Relaxed structures from a DFT study of HF adsorbed on Al/Ru-terminated RuAl(110)

They can include metastable forms and reference structures, such as a clean host or a free molecule. Learned potentials proposed many of the starting structures, and made any amorphous part.

A slab (Al32FHRu32), relaxed in rev-vdW-DF2 with the first 32 atoms held:
66
Lattice="10.3674 0 0 -3.4558 9.7744 0 0 0 22.5" pbc="T T F"
Ru 0.864 1.222 6
Al 3.456 1.222 6
Ru 6.048 1.222 6
Al 8.639 1.222 6
Al 0 3.665 6
Ru 2.592 3.665 6
Al 5.184 3.665 6
Ru 7.776 3.665 6
Ru -0.864 6.109 6
Al 1.728 6.109 6
Ru 4.32 6.109 6
Al 6.912 6.109 6
Al -1.728 8.553 6
Ru 0.864 8.553 6
Al 3.456 8.553 6
Ru 6.048 8.553 6
Al 0 0 8.116
Ru 2.592 0 8.116
Al 5.184 0 8.116
Ru 7.776 0 8.116
Ru -0.864 2.444 8.116
Al 1.728 2.444 8.116
Ru 4.32 2.444 8.116
Al 6.912 2.444 8.116
Al -1.728 4.887 8.116
Ru 0.864 4.887 8.116
Al 3.456 4.887 8.116
Ru 6.048 4.887 8.116
Ru -2.592 7.331 8.116
Al 0 7.331 8.116
Ru 2.592 7.331 8.116
Al 5.184 7.331 8.116
Ru 0.861 1.226 10.209
Al 3.454 1.217 10.211
Ru 6.048 1.222 10.21
Al 8.634 1.213 10.22
Al 0.005 3.671 10.213
Ru 2.597 3.663 10.209
Al 5.189 3.667 10.214
Ru 7.782 3.663 10.209
Ru -0.867 6.112 10.209
Al 1.725 6.103 10.207
Ru 4.317 6.109 10.208
Al 6.909 6.105 10.211
Ru 0.866 8.549 10.208
Al -1.727 8.557 10.214
Al 3.462 8.56 10.229
Ru 6.049 8.552 10.21
Ru 2.595 0.004 12.308
Ru 7.783 0.009 12.34
Ru -0.86 2.448 12.295
Al 1.727 2.448 12.335
Ru 4.319 2.437 12.299
Al 6.91 2.448 12.333
Al -1.721 4.887 12.335
Ru 0.872 4.897 12.308
Al 3.465 4.879 12.336
Ru 6.053 4.891 12.308
Al -0.009 7.335 12.336
Ru 2.58 7.312 12.307
Al 5.175 7.329 12.325
Ru 7.771 7.327 12.298
Al -3.449 9.773 12.333
Al 1.731 9.764 12.326
H 3.553 8.687 14.37
F 3.975 9.283 14.998

A slab (Al32FHRu32), relaxed in rev-vdW-DF2 with the first 32 atoms held:
66
Lattice="10.3674 0 0 -3.4558 9.7744 0 0 0 22.5" pbc="T T F"
Ru 0.864 1.222 6
Al 3.456 1.222 6
Ru 6.048 1.222 6
Al 8.639 1.222 6
Al 0 3.665 6
Ru 2.592 3.665 6
Al 5.184 3.665 6
Ru 7.776 3.665 6
Ru -0.864 6.109 6
Al 1.728 6.109 6
Ru 4.32 6.109 6
Al 6.912 6.109 6
Al -1.728 8.553 6
Ru 0.864 8.553 6
Al 3.456 8.553 6
Ru 6.048 8.553 6
Al 0 0 8.116
Ru 2.592 0 8.116
Al 5.184 0 8.116
Ru 7.776 0 8.116
Ru -0.864 2.444 8.116
Al 1.728 2.444 8.116
Ru 4.32 2.444 8.116
Al 6.912 2.444 8.116
Al -1.728 4.887 8.116
Ru 0.864 4.887 8.116
Al 3.456 4.887 8.116
Ru 6.048 4.887 8.116
Ru -2.592 7.331 8.116
Al 0 7.331 8.116
Ru 2.592 7.331 8.116
Al 5.184 7.331 8.116
Ru 0.863 1.222 10.21
Al 3.45 1.214 10.229
Ru 6.046 1.225 10.208
Al 8.639 1.217 10.214
Al 0.003 3.669 10.211
Ru 2.596 3.665 10.208
Al 5.187 3.671 10.207
Ru 7.779 3.662 10.209
Ru -0.87 6.112 10.209
Al 1.723 6.106 10.214
Ru 4.315 6.111 10.209
Al 6.907 6.103 10.213
Ru 6.052 8.548 10.209
Al -1.722 8.561 10.22
Ru 0.865 8.552 10.21
Al 3.458 8.557 10.211
Al 5.181 0.01 12.326
Al 10.361 0.001 12.333
Ru -0.859 2.448 12.298
Al 1.738 2.445 12.326
Al 6.921 2.438 12.336
Ru 4.332 2.461 12.307
Ru 0.859 4.883 12.308
Al 3.447 4.895 12.336
Ru 6.04 4.877 12.308
Al 8.634 4.887 12.336
Al 0.003 7.326 12.333
Ru 2.594 7.337 12.298
Al 5.185 7.325 12.336
Ru 7.772 7.326 12.295
Ru -0.871 9.766 12.34
Ru 4.317 9.769 12.308
H 3.363 1.089 14.364
F 2.949 0.504 15.009

A slab (Al32FHRu32), relaxed in rev-vdW-DF2 with the first 32 atoms held:
66
Lattice="10.3674 0 0 -3.4558 9.7744 0 0 0 22.5" pbc="T T F"
Ru 0.864 1.222 6
Al 3.456 1.222 6
Ru 6.048 1.222 6
Al 8.639 1.222 6
Al 0 3.665 6
Ru 2.592 3.665 6
Al 5.184 3.665 6
Ru 7.776 3.665 6
Ru -0.864 6.109 6
Al 1.728 6.109 6
Ru 4.32 6.109 6
Al 6.912 6.109 6
Al -1.728 8.553 6
Ru 0.864 8.553 6
Al 3.456 8.553 6
Ru 6.048 8.553 6
Al 0 0 8.116
Ru 2.592 0 8.116
Al 5.184 0 8.116
Ru 7.776 0 8.116
Ru -0.864 2.444 8.116
Al 1.728 2.444 8.116
Ru 4.32 2.444 8.116
Al 6.912 2.444 8.116
Al -1.728 4.887 8.116
Ru 0.864 4.887 8.116
Al 3.456 4.887 8.116
Ru 6.048 4.887 8.116
Ru -2.592 7.331 8.116
Al 0 7.331 8.116
Ru 2.592 7.331 8.116
Al 5.184 7.331 8.116
Ru 0.864 1.222 10.21
Al 3.456 1.222 10.21
Ru 6.048 1.222 10.209
Al 8.64 1.222 10.211
Al 0 3.665 10.215
Ru 2.592 3.666 10.209
Al 5.184 3.665 10.214
Ru 7.776 3.665 10.209
Ru -0.864 6.108 10.21
Al 1.728 6.109 10.212
Ru 4.319 6.109 10.209
Al 6.911 6.109 10.209
Al -1.728 8.553 10.221
Ru 0.865 8.553 10.21
Al 3.456 8.553 10.215
Ru 6.047 8.553 10.21
Ru 2.6 0.01 12.311
Ru 7.78 0.005 12.304
Al 1.722 2.45 12.336
Ru 4.316 2.438 12.302
Al 6.907 2.447 12.336
Ru 9.501 2.437 12.304
Al -1.722 4.881 12.336
Ru 0.867 4.893 12.304
Al 3.461 4.883 12.336
Ru 6.052 4.893 12.303
Al -0.007 7.336 12.335
Ru 2.588 7.326 12.304
Al 5.176 7.334 12.336
Ru 7.768 7.32 12.31
Al -3.447 9.768 12.335
Al 1.736 9.771 12.336
H -1.715 8.553 14.34
F -1.684 8.572 15.301

A slab (Al32FHRu32), relaxed in rev-vdW-DF2 with the first 32 atoms held:
66
Lattice="10.3674 0 0 -3.4558 9.7744 0 0 0 22.5" pbc="T T F"
Ru 0.864 1.222 6
Al 3.456 1.222 6
Ru 6.048 1.222 6
Al 8.639 1.222 6
Al 0 3.665 6
Ru 2.592 3.665 6
Al 5.184 3.665 6
Ru 7.776 3.665 6
Ru -0.864 6.109 6
Al 1.728 6.109 6
Ru 4.32 6.109 6
Al 6.912 6.109 6
Al -1.728 8.553 6
Ru 0.864 8.553 6
Al 3.456 8.553 6
Ru 6.048 8.553 6
Al 0 0 8.116
Ru 2.592 0 8.116
Al 5.184 0 8.116
Ru 7.776 0 8.116
Ru -0.864 2.444 8.116
Al 1.728 2.444 8.116
Ru 4.32 2.444 8.116
Al 6.912 2.444 8.116
Al -1.728 4.887 8.116
Ru 0.864 4.887 8.116
Al 3.456 4.887 8.116
Ru 6.048 4.887 8.116
Ru -2.592 7.331 8.116
Al 0 7.331 8.116
Ru 2.592 7.331 8.116
Al 5.184 7.331 8.116
Ru 0.861 1.223 10.209
Al 3.452 1.216 10.213
Ru 6.043 1.223 10.209
Al 8.636 1.22 10.214
Al 0.002 3.668 10.211
Ru 2.596 3.661 10.209
Al 5.19 3.673 10.22
Ru 7.776 3.664 10.21
Ru -0.865 6.112 10.208
Al 1.728 6.104 10.214
Ru 4.32 6.109 10.21
Al 6.907 6.102 10.229
Ru 0.867 8.549 10.209
Al -1.724 8.556 10.207
Al 3.459 8.555 10.211
Ru 6.051 8.552 10.208
Al 5.179 -0.001 12.335
Al 10.36 0.006 12.336
Ru -0.861 2.449 12.299
Al 1.731 2.437 12.336
Ru 4.318 2.438 12.296
Al 6.916 2.437 12.333
Al -1.73 4.896 12.326
Ru 0.863 4.881 12.307
Al 3.451 4.888 12.333
Ru 6.042 4.877 12.339
Ru -2.579 7.347 12.309
Al 0.011 7.324 12.336
Ru 2.598 7.334 12.299
Al 5.194 7.331 12.326
Ru -0.871 9.763 12.307
Ru 4.316 9.769 12.307
H 6.817 5.97 14.358
F 6.406 5.388 15.008

A slab (Al32FHRu32), relaxed in rev-vdW-DF2 with the first 32 atoms held:
66
Lattice="10.3674 0 0 -3.4558 9.7744 0 0 0 22.5" pbc="T T F"
Ru 0.864 1.222 6
Al 3.456 1.222 6
Ru 6.048 1.222 6
Al 8.639 1.222 6
Al 0 3.665 6
Ru 2.592 3.665 6
Al 5.184 3.665 6
Ru 7.776 3.665 6
Ru -0.864 6.109 6
Al 1.728 6.109 6
Ru 4.32 6.109 6
Al 6.912 6.109 6
Al -1.728 8.553 6
Ru 0.864 8.553 6
Al 3.456 8.553 6
Ru 6.048 8.553 6
Al 0 0 8.116
Ru 2.592 0 8.116
Al 5.184 0 8.116
Ru 7.776 0 8.116
Ru -0.864 2.444 8.116
Al 1.728 2.444 8.116
Ru 4.32 2.444 8.116
Al 6.912 2.444 8.116
Al -1.728 4.887 8.116
Ru 0.864 4.887 8.116
Al 3.456 4.887 8.116
Ru 6.048 4.887 8.116
Ru -2.592 7.331 8.116
Al 0 7.331 8.116
Ru 2.592 7.331 8.116
Al 5.184 7.331 8.116
Ru 0.869 1.219 10.209
Al 3.461 1.224 10.214
Ru 6.053 1.219 10.209
Al 8.644 1.228 10.213
Al -0.004 3.66 10.207
Ru 2.588 3.666 10.208
Al 5.18 3.662 10.211
Ru 7.772 3.669 10.209
Ru -0.862 6.106 10.208
Al 1.733 6.117 10.23
Ru 4.321 6.109 10.21
Al 6.912 6.114 10.214
Al -1.73 8.548 10.211
Al 3.45 8.544 10.22
Ru 0.863 8.554 10.21
Ru 6.043 8.557 10.209
Al -0.002 0.006 12.336
Al 5.18 0.006 12.333
Ru 7.779 0.004 12.295
Al 1.736 2.436 12.336
Ru 4.324 2.448 12.308
Al 6.918 2.443 12.336
Ru -0.856 2.455 12.309
Ru 0.851 4.87 12.307
Al 3.446 4.886 12.326
Ru 6.043 4.883 12.298
Al 8.63 4.893 12.336
Ru -2.589 7.337 12.308
Al 0.002 7.321 12.326
Ru 2.598 7.34 12.34
Al 5.19 7.329 12.333
Ru -0.866 9.768 12.298
H 1.821 6.241 14.361
F 2.238 6.83 15.001
